Simulation summary

| Crystal | Symmetry | System | Method | Remark | Computed gap between the highest occupied and lowest unoccupied levels [eV] |
|---|---|---|---|---|---|
| Mg₃Nb₆O₁₁ | P-3m1 | Si_O defect (next to 1 Mg and 3 Nb), on 1 of 22 sublattice sites | optB86b-vdW | - | 0.000 |
| Cd₃Zn₄O₇ | R3m | Va_Zn[0] defect (site 3 of 4), 42-site supercell | PBEsol | doubtful: the moment doesn't fit the electron count, so bands are partly filled on this k-mesh | 0.000 |